When cubic perovskite RbZnF3 in Pm-3m (+1.5% biaxial strain in the (111) plane, other dimensions held) is calculated with PW91 (remark: doubtful), the harmonic mean of the directional hole effective masses is 1.190 m_0.
When Ge3SSeTe in Cm is calculated with revPBE (remark: doubtful), the harmonic mean of the directional hole effective masses is 0.266 m_0.